First-principles data

HSE06+D3(BJ)//r2SCAN+rVV10 predicts that a 6-atom Ru cluster on the β-Si₃N₄(10-10) surface with NH₂ and NH groups at 4.5 and 4.5 per nm², respectively (best structure from the search, no reaction with the substrate) (remark: the same calculation in r2SCAN+rVV10 missed its lab check) has a binding energy per atom relative to free atoms (positive = bound) of 3.38 eV and an energy to split into supported clusters of 4 and 2 atoms of 3.45 eV.